SnTlPb2Ti12 in P-6m2, hexagonal
functional: MACE-MPA-0 (machine-learned potential)
remark: without LO-TO splitting
ω_max(Γ): 191 cm-1

Sn2LaKO6 in P4/mmm, tetragonal
functional: DFT-r2SCAN
elastic constant C33: 319.0 GPa
elastic constant C44: 86.16 GPa
VRH Poisson's ratio: 0.261
polycrystalline P-wave velocity: 6.818 km/s
S-wave velocity of the polycrystalline material: 3.878 km/s
Debye temperature from elastic wave velocities: 540.6 K

gallium monoselenide, sheet
functional: PET-MAD-S 1.6+D3(BJ) (machine-learned potential)
remark: without LO-TO splitting
ω_max(Γ): 302 cm-1

AuLi2KO2 in I4mm, tetragonal, uniaxially strained by +0.5% along [110]
functional: PBEsol+D3(BJ)
calculated min. direct gap: 3.127 eV

Mo4S5SeTe2 in Cm, monoclinic
functional: PBE+rVV10L
remark: doubtful
harmonic average of the effective mass of holes over crystal directions: 1.400 m_0

VMn2SbS5, sheet
functional: DFT-PBE
calculated band gap: 0.00 eV

Sn2CaBaO6 in P4/mmm, tetragonal, keeping the BaPbSn2O6 lattice
functional: DFT-PBEsol
mean NN distance: 2.206 angstrom
average Ca-site bond length (12 nearest neighbors): 2.857 angstrom

HgCdBr4, sheet, in-plane uniaxial ε = +3.2%, ⊥ shortest lattice translation, other dimensions kept constant
functional: DFT-r2SCAN
conduction band minimum below the vacuum level: 4.88 eV

Ga2NAs in Cm, +0.5% biaxial strain in the (001) plane
functional: DFT-PBEsol
V/N: 16.5 A^3/atom

In2BiAu6Pd in P3m1, trigonal
functional: DFT-PBE
calculated density: 13.04 g/cm³
mean NN distance: 2.800 angstrom
average Bi-site bond length (11 nearest neighbors): 3.235 angstrom

Sn2Ge3SiN8 in Cm, +2.4% uniaxial strain along [001], other dimensions held
functional: PET-OMAD-S (machine-learned potential)
strain energy E_s: 7.745 meV/atom
longitudinal stress in uniaxial tension (+) or compression (−): 9.431 GPa

CaLaPd4Ge4 in C2/m
functional: PET-OMat-S (machine-learned potential)
V/N: 19.6 A^3/atom

WZrN2 in P-6, hexagonal, -2% isotropic strain within the (0001) plane
functional: DFT-r2SCAN
relative change in the (0001) interplanar spacing: 1.125 %

GaIn3N4 in P6_3mc, hexagonal
functional: GFN1-xTB (tight binding)
energy per atom referenced to the Pm structure: -13.54 meV/atom

gallium sesquioxide in P-3m1, trigonal
functional: DFT-PBEsol
calculated density: 5.800 g/cm³
mean NN distance: 1.947 angstrom
unit-cell parameter a: 2.999 angstrom
cell parameter along the c axis: 6.890 angstrom
average Ga-site bond length (7 nearest neighbors): 2.187 angstrom
experimental value: Ga2O3 (hexagonal): density 6440 kg/m³

CuNiCo10 in P3m1, trigonal, -1.6% isotropic strain within the (0001) plane
functional: MACE-MPA-0 (machine-learned potential)
strain energy E_s: 7.906 meV/atom
⟨σ_∥⟩ (tension positive): -7.583 GPa

Pb2TiVS6 in Pmm2
functional: DFT-PBEsol
total DOS at the Fermi energy: 0.272 states/eV per atom
spin polarisation near the Fermi level: 82.74 %
highest spin magnetic moment among all atomic sites: 0.931 μ_B

Ga4N3P in P3m1
functional: DFT-PBEsol
calculated band gap: 0.00 eV

GaSb2 in Pa-3, cubic
functional: DFT-PBE
remark: without LO-TO splitting
ω_max(Γ): 150 cm-1

Ti3SrBa2O9 in P4/mmm, tetragonal, uniaxially strained by +1% along [001]
functional: DFT-r2SCAN
V/N: 12.5 A^3/atom

Au3Ag2 in P4/mmm
functional: DFT-PBEsol
N(E) within ~0.2 eV of E_F: 0.270 states/eV per atom

Ti3HfO8 in Cmmm, orthorhombic
functional: DFT-PBE
harmonic average of the effective mass of holes over crystal directions: 2.730 m_0

cubic perovskite sodium metatantalate
functional: HSE06@PBE
calculated min. direct gap: 4.897 eV
experimental value: NaTaO3 (orthorhombic perovskite, Pnma): band gap 4.0 eV

InScN2 in P4/mmm, tetragonal
functional: DFT-PBE
bulk modulus B_0: 178 GPa